In₃PAs₂ in Imm2, (010) face, 19.2 Å thick film / optB88-vdW (remark: doubtful: it includes the strain energy of another functional's geometry) / surface energy σ: 0.6 J/m²
scheelite-type yttrium orthovanadate, (001) face, 5.7 Å thick film / DFT-PBE / average nearest-neighbor distance ⟨d_NN⟩: 1.813 angstrom / height difference between the highest and lowest nuclei in the film: 4.623 angstrom / minimum atomic pair distance r_min: 1.699 angstrom